a-InGaZnO₄ (low density, 5.24 g/cc), O atom (bonded to 3 In and 1 Zn at 2.04 to 2.16 Å), defect-free, melt-quenched sample 4 by HSE06 on r2SCAN geometries (remark: such values missed their lab check; a learned potential made the glass) -> ¹⁷O quadrupole coupling constant (C_Q) -0.98 MHz
non-polar orthorhombic (Pbcn) HfO2 with Al on 6.25% of the cation sites, compensating vacancies on 1.56% of the O sites and uncompensated vacancies on 1.56% of the O sites, unstressed, disorder represented by a single Hf₃₀Al₂O₆₂ quasirandom cell by GGA-PBEsol (remark: not checked against measurements) -> min(a_pc, b_pc, c_pc) 4.895 angstrom, intermediate pseudocubic lattice parameter 5.161 angstrom, longest pseudocubic lattice constant 5.646 angstrom
[Ru(C₂F₃O₂)(H₂O)₅]2+ cation in aqueous media, octahedral, doublet, ligand bound by 1 carboxyl O; ligand, in any protonation state: trifluoroacetate by B3LYP-D4/C-PCM with no outer waters -> O–H bond length of the H with the most positive partial charge 0.974 angstrom, vibrational ZPE 413.4 kJ mol⁻¹, number of atoms directly bonded to the ruthenium atom 6
Ge-O bond breaking by OH⁻(aq) in GeO₂ modeled as a Ge(OH)₃-OGeH₃ cluster, explicit solvation by 3 further H2O, 1 mol dm⁻³ etchant, by an associative mechanism by r2SCAN-D4/SMD//B3LYP-D4 (remark: this method missed its lab check; the change with temperature is unreliable) -> log10 of the Eyring rate constant per bond (s⁻¹) at 80 °C and 1 M etchant 8.1
(0001) surface of GaN with three quarters of the outermost gallium atoms bonded to OH and the remainder to H₂O, band of the Ga-O stretch of OH bonded to Ga (mixed with the torsion of OH bonded to Ga; motion of the slab's own bonds; 10 modes per cell), cell area 1.0 nm² by GGA-PBEsol (remark: not checked against measurements; the slab has an unscreened polarization field) -> I_IR per cell (E ⊥ surface) 140 km/mol
P substituting for Co at the coincidence interface of Si-terminated CoSi2(111) with β-Si3N4(0001), one solute per 0.49 nm² of interface, lattice-matched at 4:1 surface cells with a 0° twist, mismatch strain of -1.2% and -1.2% taken up by Si₃N₄ by RPBE (remark: not checked against measurements; an idealized interface, with no sites tried inside the Si3N4) -> solute binding energy at the most stable site relative to a substitutional site in bulk CoSi₂, negative if bound -0.66 eV
boron-doped GaN, rocksalt phase, doping level 4.17% of cation sites, unstressed, disorder represented by a single Ga₄₆B₂N₄₈ quasirandom cell by r2SCAN+rVV10 -> effective coordination number (ECN) of Ga 5.7, mean bond length of gallium atoms 2.093 angstrom, effective coordination number (ECN) of B 3.0, mean bond length of boron atoms 1.487 angstrom, effective coordination number (ECN) of N 5.1, mean bond length of nitrogen atoms 2.014 angstrom
the reaction Ti(CH3)(NH2)Cl3* → Ti(CH3)(NH)Cl3* + H* on N/Ti-terminated TiN(100) by rev-vdW-DF2 (remark: this method puts whole depositions too far uphill) -> reaction energy for separately adsorbed reactants and products 0.93 eV